Computed values

- trigonal Cd2ZnS2Te (space group P3m1): DSH calculated widest gap near the Fermi level 1.683 eV, calculated gap between filled and empty levels 1.683 eV
- monoclinic YSc5AlN7 (space group Cm), neutral vacant Sc site (VSc) (site 2 of 5), 28-atom supercell, referenced to the pure elements: MS1 (remark: doubtful: it includes the strain energy of another functional's geometry) formation energy 9.6 eV
- In6AlN7 (space group R3m), Ga substituting for Al, 1 in 4: PET-MAD-S 1.6 (machine-learned potential) substitution energy 1.6 eV
- cubic VWCr2 (space group Fm-3m), neutral vacant Cr site (Va_Cr), 32-atom supercell, referenced to the pure elements: DFT (LDA) (remark: doubtful: it includes the strain energy of another functional's geometry) formation energy 3.3 eV
- tetragonal Ti2Pt (space group I4/mmm), (100)-oriented surface, 6.3 Å thick: EAM (force field) surface energy 1.8 J/m²
- cubic GdCu4In (space group F-43m), neutral antisite Cu on the In sublattice (CuIn), 24-atom supercell: DFT-HSE06 (remark: doubtful) largest spin moment on one atom 6.910 μB
- trigonal W2SeTe3 (space group P-3m1), substitutional P on the Se site (PSe), site fraction 1/8: rVV10 (remark: doubtful: the moment doesn't fit the electron count, so bands are partly filled on this k-mesh) net spin moment of the cell 0.556 μB, largest spin moment on one atom 0.099 μB
- ScIrGa (space group P-62m): DFT-r2SCAN density of states within about 0.2 eV of the Fermi level 0.619 states/eV per atom
- LuBiO4 (space group C2/c), S substituting for O (3-fold site), 1 in 16: DFT-HSE06 lattice constant a 7.592 Å, lattice constant b 11.27 Å, lattice constant c 5.295 Å, mean distance from the doped site to its 3 nearest neighbours 2.543 Å, change in volume per atom 5.235 %
- tetragonal TiBi2 (space group I4/mcm), (101)-oriented surface, 8.9 Å thick: r²SCAN+rVV10 density of states within about 0.2 eV of the Fermi level 0.684 states/eV per atom
- monoclinic Sr2SbAsO6 (space group C2/m): SevenNet-l3i5 (machine-learned potential) (remark: doubtful: the cell and its end members may not have kept one structure) energy of mixing from SrSbO3 and SrAsO3 in the C2/m structure -10.87 meV/atom
- monoclinic Cd3ZnSe3Te (space group Cm), (010)-oriented surface, 6.4 Å thick: r²SCAN+rVV10 ionization energy 5.9 eV
- HfZrTiS2Se4 (space group P-1): BEEF-vdW (remark: doubtful: it includes the strain energy of another functional's geometry) formation energy -1.3 eV per atom
- ZrCu6Ga6 (space group C2/m), neutral Ga vacancy (site 3 of 3), 26-atom cell: DFT-r2SCAN (remark: doubtful: the result may have an error that comes from the set-up or the analysis) mean outward shift of the defect site's first shell of neighbours -0.030 Å
- tetragonal Mg4VO5 (space group I4/m), (001)-oriented surface, 6.4 Å thick: N12-SX (remark: not the ground state) calculated band gap 1.3 eV
- tetragonal Mo5B2P (space group I4/mcm): r²SCAN+SOC density of states within about 0.4 eV of the Fermi level 0.613 states/eV per atom